Computed values

## monoclinic zirconium(IV) oxide (P2$_{1}$/c), Sr dopant on a Zr site adjacent to a C dopant on an O site, charge +1, spin 1/2, on the O site with 3 Zr at a mean 2.09 Å, about C1 symmetry, nucleus: O with 1 C at 1.35 Å, 2 Zr at 2.12 to 2.66 Å and 1 Sr at 2.34 Å, 1.35 Å from the atom with the most spin
hybrid DFT (HSE06) results
remark: this charge is never the stable one
isotropic ¹⁷O hyperfine coupling a: -13.4 MHz
axial ¹⁷O hyperfine coupling b (A∥ = a + 2b): -18.2 MHz
quadrupole coupling eQVzz/h of ¹⁷O: -7.55 MHz
field-gradient asymmetry η: 0.23
net spin on the atom (in its Voronoi cell): 0.108 electrons
net s spin on the atom (in its PAW sphere): 0.002 electrons